DFT results

| Compound | Space group | Case | experimental value | Method | Remark | Result |
|---|---|---|---|---|---|---|
| CuGaGeTe$_4$ | I$\bar{4}$ | - | - | r²SCAN | - | density 5.74 g/cm^3; decomposition energy ΔE$_d$ (compound minus competing phases) -6 meV/atom; atomization energy per atom 3.04 eV per atom |
| Pb$_3$SnTe$_4$ | R$\bar{3}$m | - | - | r2SCAN+rVV10 | - | magnetic moment per atom 0.00 μB per atom |
| W2CoB2 | Immm | (112) surface, no spin | - | r²SCAN | - | work function φ 4.97 eV |
| Fe$_5$GaGe$_2$ | I4/mmm | - | - | r²SCAN | - | shear modulus μ 59 GPa; Young's modulus E 155 GPa |
| zinc-blende AlAs | F-43m | - | - | r2SCAN+rVV10 | - | surface energy γ of the (001) face with its energetically favored termination 1.332 J/m2 |
| Zr$_2$TiN$_3$ | Immm | - | - | r²SCAN | - | ΔH$_f$ -1.89 eV per atom |
| TbNiZn | P$\bar{6}$2m | - | - | r²SCAN | 4f moments left out | magnetic moment per atom 0.00 μB per atom |
| CrTaO4 | Cmmm | ion: H, by: interstitial, directions: 3 | - | HSE06 (on a learned potential's structures, which DFT didn't relax again where its forces were small, with any size correction from that potential's own relaxations, and in HSE06's lattice) | here with no correction for the supercell's size | E$_m$ (H_i, 3D, HSE06) 1.443 eV |
| lutetium molybdate | C2/c | - | - | HSE | - | computed minimum direct band gap 4.59 eV; computed band gap including spin-orbit coupling 4.54 eV |
| YInTe3 | R3m | - | - | r2SCAN+rVV10 | - | exfoliation energy (E$_{exf}$) 23.5 meV/Å²; exfoliation energy without dispersion correction 10.24 meV/Å² |
| gallium arsenide | - | - | band gap = 1.43 eV (sphalerite, at Γ) | DD-RSH-CAM with spin-orbit coupling | - | computed band gap 1.40 eV |
| Sr$_8$PbCu$_7$F$_{32}$ | Immm | - | - | r2SCANh | - | ΔH$_f$ -3.14 eV per atom |
| Ga$_2$TiO$_5$ | Cmcm | - | - | HSE | - | ΔH$_f$ -2.39 eV per atom |
| Pd$_8$TlTe$_2$ | C2/m | - | - | r²SCAN | - | ΔH$_f$ -0.28 eV per atom |
| Co$_2$ZnSi(110) surface | P4/mmm | - | - | r²SCAN | - | surface formation energy 1.96 J/m2 |
| Ta$_5$NbC$_4$ | C2/m | dilute V solute | - | r²SCAN | - | enthalpy of solution of V substituting for Ta -0.29 eV; enthalpy of solution of V substituting for Ta at the solubility limit 0.24 eV; ΔV per V-for-Ta substitution -3.2 Å3 |
| BaMgO2 | Pnma | - | - | r²SCAN | - | shear modulus μ 47 GPa; Young's modulus E 116 GPa |
| Fe$_8$Ni | I4/mmm | - | - | r²SCAN | - | volume per atom 11.6 A^3/atom |
| Ba$_2$LaAg$_5$S$_6$ | C2/m | - | - | r2SCAN+rVV10 | - | magnetic moment per atom 0.00 μB per atom |
| YBi$_3$Ta$_{12}$O$_{36}$(010) surface | Cm | - | - | r²SCAN | - | surface formation energy 0.88 J/m2 |
| Zr$_4$AlN$_2$ | P6$_3$/mmc | - | - | r²SCAN | - | mean surface energy of the equilibrium morphology 1.806 J/m2; surface area fraction of the dominant form on the equilibrium crystal shape 39 %; flatness of the equilibrium crystal shape 1; elongation of the Wulff shape 1.19; sphericity of the Wulff shape 0.94; ΔE$_f$ (5 nm particle) -1.025 eV per atom |
| ScZr$_2$Ga$_2$(221) surface | P4/mbm | - | - | r²SCAN | - | work function φ 3.86 eV |
| MgCd$_4$Se$_5$ | I$\bar{4}$ | - | - | G0W0 from r2SCAN (with r2SCAN's spin-orbit coupling added) | - | computed spin-orbit-corrected G0W0 minimum direct gap 2.13 eV; computed energy difference between the lowest direct and fundamental quasiparticle gaps (G₀W₀ including spin–orbit coupling) 0.00 eV |
| AgIn$_2$AsS$_2$ | I$\bar{4}$m2 | - | - | r2SCAN+rVV10 | - | magnetic moment per atom 0.00 μB per atom |
| HfZr(10$\bar{1}$1) surface | P$\bar{6}$m2 | - | - | r²SCAN | - | adsorption energy of the undissociated H$_2$ molecule with the r²SCAN meta-GGA -0.48 eV |
| Ge3TeSe2 | Cm | - | - | HSE | - | computed band gap 0.65 eV |
| KMgBi | P4/nmm | neutral Mg monovacancy (V$_{Mg}$), Mg-rich | - | r²SCAN | - | E$_{form}$ 2.47 eV |
| Cd2SeS | P3m1 | - | - | r²SCAN | - | electronic contribution to the dielectric constant from r2SCAN 5.89 |
| silver(II) triflate | P$\bar{1}$ | - | - | r2SCAN+rVV10 | - | computed minimum direct band gap 0.83 eV |
| C14 Laves phase KAu2 | P63/mmc | (0001) surface | - | the study of adsorption in HSE06 (starting from r2SCAN's structures) | - | E$_{ad}$ of H using HSE06 -0.40 eV |
| Zr$_2$BN | Cmcm | - | - | r²SCAN | - | bulk modulus B$_0$ 210 GPa |
| Y$_2$FeCrO$_6$(111) surface | P2$_1$/c | - | - | r2SCAN+U | - | IP 5.58 eV |